DFT results

compound  method  interlayer distance at the interface [Å]
Ga (010) coating on MnP-structured NiGe (011)  r²SCAN+rVV10  1.23
NiAl (110) coating on TiO2-terminated cubic perovskite-structured BaTiO3 (001)  r²SCAN+rVV10  2.02
Ir (111) coating on litharge-structured SnO (001)  r²SCAN+rVV10  2.26
Bi (0001) coating on TiO2 (110) (brookite type)  r²SCAN+rVV10  2.39
Rh (111) coating on rock salt-structured CaO (110)  r²SCAN+rVV10  2.27
Co (0001) coating on TaN-terminated ε-Fe2N-structured Ta2N (11−21)  r²SCAN+rVV10  2.02
Hf (0001) coating on fluorite-structured CaF2 (110)  r²SCAN+rVV10  2.32
Rh(001) on MgTiO3(10−14) (ilmenite structure)  r²SCAN+rVV10  1.56
Na (110) coating on rock salt-structured LiF (001)  r²SCAN+rVV10  3.07
Sn (100) coating on B-type pentoxide-structured Nb2O5 (111)  r²SCAN+rVV10  2.29
Fe (110) coating on lithium metasilicate-structured Li2SiO3 (100)  r²SCAN+rVV10  2.29
Pt (111) coating on B-type pentoxide-structured Nb2O5 (110)  r²SCAN+rVV10  2.10
Ni (001) coating on Ti-terminated 211 MAX-structured Ti2AlN (0001)  r²SCAN+rVV10  1.97
CuAu (101) coating on rock salt-structured BaO (001)  r²SCAN+rVV10  2.64
NiAl (110) coating on rock salt-structured ScN (001)  r²SCAN+rVV10  2.34
Au (111) coating on SiC (110) (zinc blende type)  r²SCAN+rVV10  2.12
Ni (111) coating on TiO2 (001) (anatase type)  r²SCAN+rVV10  1.71
TiN (001) coating on paratellurite-structured TeO2 (101)  r²SCAN+rVV10  1.88
TiAl (101) coating on wurtzite-structured ZnO (11−20)  r²SCAN+rVV10  2.01
Cr (110) coating on Ca-terminated orthorhombic perovskite-structured CaTiO3 (010)  r²SCAN+rVV10  1.22
NiAl(110) on MgAl2O4(001) (spinel structure)  r²SCAN+rVV10  2.63
Ru(0001) on Li-ended LiAlO2(101) (γ-LiAlO2 structure)  r²SCAN+rVV10  2.05
Fe(110) on ScPO4(100) (zircon structure)  r²SCAN+rVV10  1.83
Pd(111) on Sr2TiO4(001) (K2NiF4 structure)  r²SCAN+rVV10  2.46